{"formula": "(100)-oriented tetragonal Ba₂Cu₃Se₂O₂ surface", "sg": "I4/mmm, tetragonal", "case": "8.0 Å film", "xc": "HSE06", "remark": "doubtful", "work function [eV]": 4.6}
{"formula": "Sc2Ga2GeO8", "sg": "C2/m", "case": "neutral Sc-on-Ga antisite, 26-atom cell", "xc": "r²SCAN", "mean outward shift of the defect site's first shell of neighbours [Å]": 0.071, "largest shift of a host atom [Å]": 0.158}
{"formula": "(112̄0)-oriented trigonal YAgS₂ surface", "sg": "P3m1, trigonal", "case": "8.0 Å film", "xc": "r²SCAN", "electron affinity [eV]": 2.8}
{"formula": "tetragonal K₃Rb₂AuO₂Te", "sg": "P4̄m2, tetragonal", "xc": "GGA-PBEsol", "mean electronic relative permittivity": 3.437, "long-wavelength refractive index (mean over directions)": 1.854}